Calculated properties

Compound, Case, Method, Remark, Result
methylated amorphous SiO2 with 2.8 Si-CH3/nm² and 1.4 OH/nm² (model of SiOCH), "Co(CO)3(NO) adsorbed on a full inhibitor layer of (dimethylamino)trimethylsilane (bound by SiMe3(NMe2) + H* → SiC3H9* + C2H7N; 0.7 per nm²), 1.45 nm² periodic slab model", transition-state theory on ωB97M-V//r2SCAN+rVV10, not checked against measurements; its electronic state is in doubt; one patch of a glass that a learned potential made; the slab may have a lower form; with estimated vibrations, Arrhenius desorption activation energy of the intact molecule at 250 °C 0.47 eV; log10 of the molecular desorption rate constant in s⁻¹ at 150 °C 11.1; log10 of the molecular desorption rate constant in s⁻¹ at 250 °C 12.2; log10 of the molecular desorption rate constant in s⁻¹ at 350 °C 12.9
bare W(110), "(cyclopentadienyl)tris(dimethylamido)zirconium adsorbed on a full inhibitor layer of (dimethylamino)trimethylsilane (bound by SiMe3(NMe2) → SiC5H14N* + ½ H2; 2.0 per nm²), less one molecule per cell,, 1.48 nm² cell", transition-state theory on optB88-vdW//r2SCAN+rVV10, not checked against measurements; with estimated vibrations, Arrhenius desorption activation energy of the intact molecule at 250 °C 1.87 eV; log10 of the molecular desorption rate constant in s⁻¹ at 150 °C 1.8; log10 of the molecular desorption rate constant in s⁻¹ at 250 °C 6.1; log10 of the molecular desorption rate constant in s⁻¹ at 350 °C 9.0
bare Ru(0001), "bis(ethylcyclopentadienyl)ruthenium adsorbed on a full inhibitor layer of butyl(dimethylamino)dimethylsilane (bound by SiMe2(nBu)(NMe2) → SiC8H20N* + ½ H2; 1.9 per nm²), less one molecule per cell,, 1.57 nm² cell", transition-state theory on optB88-vdW//r2SCAN+rVV10, "not checked against measurements; the inhibitors move aside, over an unknown barrier; with estimated vibrations", Arrhenius desorption activation energy of the intact molecule at 250 °C 1.31 eV; log10 of the molecular desorption rate constant in s⁻¹ at 150 °C 2.9; log10 of the molecular desorption rate constant in s⁻¹ at 250 °C 5.9; log10 of the molecular desorption rate constant in s⁻¹ at 350 °C 7.9
amorphous HfO2 surface bearing 6.7 OH groups per nm², "(cyclopentadienyl)trimethoxohafnium adsorbed on a full inhibitor layer of (dimethylamino)trimethylsilane (bound by SiMe3(NMe2) + H* → SiC3H9* + C2H7N; 2.5 per nm²), less one molecule per cell,, 1.19 nm² periodic slab model", transition-state theory on ωB97M-V//r2SCAN+rVV10, not checked against measurements; one patch of a glass that a learned potential made; with estimated vibrations, Arrhenius desorption activation energy of the intact molecule at 250 °C 1.73 eV; log10 of the molecular desorption rate constant in s⁻¹ at 150 °C 2.7; log10 of the molecular desorption rate constant in s⁻¹ at 250 °C 6.6; log10 of the molecular desorption rate constant in s⁻¹ at 350 °C 9.3
bare (100) face of TiN, "WOCl4 adsorbed on a full inhibitor layer of aniline (bound by aniline → C6H6N* + ½ H2; 4.5 per nm²), 1.78 nm² periodic slab model", transition-state theory on r2SCAN+rVV10, "not checked against measurements; the adsorbed precursor is ionized, so this holds only at about one per cell; with estimated vibrations", Arrhenius desorption activation energy of the intact molecule at 400 °C 0.83 eV; log10(ν_des / s⁻¹) for desorption of the intact molecule at 400 °C 16.7; log10 of the molecular desorption rate constant in s⁻¹ at 250 °C 8.7; log10 of the molecular desorption rate constant in s⁻¹ at 400 °C 10.5; log10 of the molecular desorption rate constant in s⁻¹ at 550 °C 11.6
bare Cu(111), "bis(ethylbenzene)molybdenum adsorbed, 1.48 nm² cell", transition-state theory on optB88-vdW//r2SCAN+rVV10, not checked against measurements; a structure isn't fully relaxed; crowded by its periodic images; the adsorbed molecule is an ion, Arrhenius desorption activation energy of the intact molecule at 250 °C 1.49 eV; log10 of the molecular desorption rate constant in s⁻¹ at 150 °C -0.2; log10 of the molecular desorption rate constant in s⁻¹ at 250 °C 3.3; log10 of the molecular desorption rate constant in s⁻¹ at 350 °C 5.6; log10 of the molecular desorption rate constant in s⁻¹ at 450 °C 7.2